Formula & System & Method & Remark & Binding energy against dissociation into 2 free F atoms (positive = bound), at E$_{F}$ = E$_{V}$ of amorphous InGaZnO$_{4}$ [eV] & E$_{bind}$(2 F) referenced to free atoms, positive for binding, at E$_{F}$ = midgap of a-InGaZnO$_{4}$ [eV] & Energy required to remove 2 F as free atoms, with E$_{F}$ at the CBM of amorphous InGaZnO$_{4}$ [eV] \\
\hline
V_O + 2 F near the amorphous SiO$_{2}$/amorphous InGaZnO$_{4}$ interface, model 2 & z = 2.3 Å into amorphous InGaZnO$_{4}$, with z = 0 at interface 1 & hybrid DFT (HSE06) & one site in one model; the defect moves or rebonds away from this site; an unsure charge correction; a lower structure may be missing; not checked against measurements & 3.02 & 5.65 & 8.27 \\